[DFT (r2SCAN)] FeIn17Mo3O36 (space group P1) (remark: the magnetic order is undecided): magnetization M = 0.09 μB per atom
[DFT (r2SCAN)] Ga2 Ge1 La2 (space group Cmcm): bulk modulus = 69 GPa
[DFT (r2SCAN)] As3 Mo2 (space group C2/m): mass density = 7.93 g/cm³, energy above the convex hull of competing phases = -18 meV per atom, E_coh = 4.27 eV per atom, N(EF) = 0.36 per eV per atom
[HSE06 with spin-orbit coupling] Hg3 Mg1 Se4 (space group P-43m): HSE06 direct–fundamental gap difference including SOC = 0.00 eV, HSE06 band gap reduction due to spin-orbit coupling = 0.12 eV
[DFT (r2SCAN)] Cu4 Mg1 Sb1 (space group F-43m): V/N = 14.6 Å3/atom
[DFT (r2SCAN)] hexagonal Fe₃Sn: mass density = 8.39 g/cm³, energy above the convex hull of competing phases = 64 meV per atom, E_coh = 4.25 eV per atom, N(EF) = 0.56 per eV per atom
[DFT (r2SCAN)] B2 TiOs (space group Pm-3m): mass density = 13.52 g/cm³, energy above the convex hull of competing phases = -275 meV per atom, E_coh = 7.21 eV per atom, N(EF) = 0.16 per eV per atom
[DFT (r2SCAN)] KTa2Te4 (space group C2/m): shear elastic modulus = 18 GPa, modulus of elasticity in tension = 46 GPa
[DFT (r2SCAN)] Al8 Mn4 Nd1 (space group I4/mmm): enthalpy of formation = -0.35 eV per atom
[DFT (r2SCAN)] Se1 Si2 (space group Cmcm): mass density = 3.17 g/cm³, energy above the convex hull of competing phases = 58 meV per atom, E_coh = 4.16 eV per atom
[DFT (r2SCAN)] Ti3ZnO (space group Cmcm), (130) surface: meta-GGA (r2SCAN) adsorption energy for *F = -2.664 eV
[G0W0@r2SCAN] Ga1 In3 O6 (space group R-3): theoretical difference between the direct and fundamental G0W0 band gaps without excitonic effects = 0.11 eV
[DFT (r2SCAN)] Ir3 Ru1(112) (space group I4/mmm) (remark: on (112), O next to Ru, H to Ir): r2SCAN H₂O* dissociation barrier = 0.92 eV, dissociative adsorption barrier of gas-phase H₂O (r2SCAN) = 0.25 eV, dissociative chemisorption energy of H₂O with fragments on neighbouring sites at the r²SCAN level = -0.17 eV, ETS for H₂O dissociation in r2SCAN = 0.254 eV
[DFT (r2SCAN)] Ag1 F6 Ir1 (space group R-3): mass density = 5.92 g/cm³, energy above the convex hull of competing phases = -46 meV per atom, E_coh = 3.51 eV per atom
[r2SCAN+rVV10] Ag3 Sn2 Te4 (space group C2/c): enthalpy of formation = -0.12 eV per atom
[DFT (r2SCAN)] barium monogermanide (space group Cmcm): bulk modulus = 32 GPa
[DFT (r2SCAN)] Cd1 Hg3 Mg8 Se12(-132) (space group P1): surface energy = 0.43 J m⁻²
[r2SCAN+rVV10, against HSE06's band edges] uzonite (tetraarsenic pentasulfide), Ga_{As} defect: acceptor level position above Ev = 2.16 eV, distance of the deepest charge transition level from the closer band edge = 0.37 eV
[DFT (r2SCAN)] Co2 Gd4 Mg3 (space group P2/m): enthalpy of formation = -0.09 eV per atom
[DFT (r2SCAN)] In4Zr16CN12 (space group P63mc), no spin: mass density = 7.30 g/cm³, E_coh = 6.48 eV per atom, N(EF) = 0.212 per eV per atom
[DFT (r2SCAN)] C2 Nb1 Ti1 (space group I4₁/amd): enthalpy of formation = -0.85 eV per atom
[r2SCANh] Ag1 Li3 Nb8 O22 (space group P1): magnetization M = 0.00 μB per atom
[r2SCAN+DMFT at 600 K with a fixed double counting, paramagnetic, from the conductivity under 0.5 eV] B2 CoGa (space group Pm-3m), double counting: fixed, kelvin: 600, wavelength: 633: plasma energy ħω_p from σ1(ω) below 0.5 eV in dynamical mean-field theory = 4.04 eV
[r2SCAN+rVV10] MoGa15Ge4Sb8Te4 (space group P1), (1-10) surface (remark: may be polar): surface energy = 0.71 J m⁻²
[hybrid DFT (HSE06)] BaPdTeO6 (space group P312): theoretical energy gap = 3.32 eV
[DFT-PBEsol] N1 Sc2 Zn1 (space group Cmcm): V/N = 14.7 Å3/atom
[DFT (r2SCAN)] rock-salt niobium monoxide (space group Fm-3m), no spin: theoretical energy gap = 0.00 eV [measured: NbO (NaCl type, Pm-3m): band gap 0 eV (a metal, no gap)]
[DFT (r2SCAN)] Si2 Y3(201) (space group P4/mbm): work function Φ = 3.59 eV
[DFT (r2SCAN)] Mo1 Rh5 Ti6(010) (space group Cmmm): work function Φ = 4.45 eV
[DFT (r2SCAN)] In1 Se1 Y2(10-10) (space group P6₃/mmc): Ead (intact NH₃, r2SCAN) = -1.02 eV
[the study of doping limits (r2SCAN, against HSE06's band edges)] Ga2 Ge1 Te1 (space group I-42d): p-type doping limit relative to the valence band maximum = -0.15 eV, CBM energy minus n-type Fermi-level pinning energy = 0.28 eV
[r2SCAN+rVV10] Cd3 Se4 Zn1 (space group P-43m): enthalpy of formation = -0.74 eV per atom